formula; system; functional; remark; result
hydroxylated m-HfO₂(1̄11) with terminal and bridging OH coverages of 2.3 and 2.3 nm⁻²; "W atom (in Cl5W; bonded to 5 Cl, and to O of the surface) of reacted WCl6 (split into Cl5W (on Hf and O) and Cl (on Hf)), adsorption density 0.76 nm⁻²"; r2SCAN+rVV10; other products may be lower; "d_min(W–Cl) 2.24 Å; longest W-Cl bond distance 2.50 Å; W–O bond length to the surface 1.76 Å; z coordinate relative to the highest non-hydrogen atom of the slab without adsorbate 1.9 Å"
bare Mo(110) slab; W atom (bonded to 5 Cl, and to 2 Mo of the surface) of intact adsorbed WCl5, adsorption density 0.89 nm⁻²; r2SCAN+rVV10; at best metastable, as a reacted form is lower; "d_min(W–Cl) 2.39 Å; longest W-Cl bond distance 2.55 Å; W–Mo bond length to the surface 2.59 Å; z coordinate relative to the highest non-hydrogen atom of the slab without adsorbate 2.2 Å"